{"compound": "Ta (110)/1L PbI2 junction", "method": "r2SCAN+rVV10", "remark": "the sheet didn't stay whole", "unrelaxed work of separation [J/m²]": 2.236, "spacing [Å]": 2.333, "work function of the contact [eV]": 4.931, "change of vacuum level on adding the sheet [eV]": -0.551}
{"compound": "monolayer InSe on Ti(11-20)", "method": "r2SCAN+rVV10", "remark": "the sheet didn't stay whole", "unrelaxed work of separation [J/m²]": 5.897, "spacing [Å]": 1.015, "work function of the contact [eV]": 3.308, "change of vacuum level on adding the sheet [eV]": 1.943}